Computed values

W₄B₃ (110) surface [C2/m, #12], 11.8 Å thick film
functional: GGA-PBEsol
vacuum work function: 4.10 eV

BaCaCu₂Si₂ (112̄0) surface [P3̄m1, #164], 4.1 Å thick film
functional: GGA-PBEsol
vacuum work function: 3.20 eV

Ca₆NiSb₂ (101̄0) surface [P6̄2m, #189], 21.4 Å thick film
functional: LDA
vacuum work function: 2.97 eV

BaAg₂ (112̄0) surface [P6/mmm, #191], 9.6 Å thick film
functional: optB88-vdW
vacuum work function: 3.19 eV

CaScHf₂N₄ (110) surface [Imma, #74], 6.9 Å thick film
functional: r²SCAN
vacuum work function: 1.99 eV

Y4N3 [R-3m], (11-20) surface, 5.2 Å film
functional: HSE06
vacuum work function: 2.67 eV

MgLa2IrO6 [P21/c], (010) surface, 8.4 Å film
functional: GGA-PBEsol
vacuum work function: 4.56 eV

CaPtAl [P4/nmm], (100) surface, 8.4 Å film
functional: r²SCAN
vacuum work function: 3.45 eV

HgTl [Pm-3m], (110) surface, 8.0 Å film
functional: SG4
remark: doubtful
vacuum work function: 3.75 eV

Fe₂Ni₇ (0001) surface [P3̄1m, #162], 18.1 Å thick film
functional: BEEF-vdW
vacuum work function: 5.09 eV

SrAgCu, film, in (112̄0) orientation,, thickness t ≈ 11 Å
functional: HSE06
vacuum work function: 3.01 eV

Ti₄AuIn₃ (110) surface [P4/mmm, #123], 10.4 Å thick film
functional: HISS
vacuum work function: 4.18 eV